DFT results

## Rb2Li2ThO4 (C2/m), S substituting for O (4-fold site), 1 in 16
r2SCAN+D4 results
remark: doubtful: it includes the strain energy of another functional's geometry
ΔE<sub>sub</sub>: 1.92 eV

## Ni<sub>2</sub>Ce<sub>2</sub>Mg(100) slab (No. 127), film thickness 7.4 Å
PET-OMat-S (machine-learned potential) results
surface energy σ: 0.60 J/m²

## AlFeGe (No. 131), point defect Ga<sub>Al</sub>, doped with 12.5% gallium
HSE12 results
density of states within about 0.4 eV of the Fermi energy: 0.331 states/eV per atom

## Ba2Fe2OSe2F2 (I4/mmm), (100) surface, 4.1 Å film
HISS results
maximum spin magnetic moment on a single atom: 3.471 μB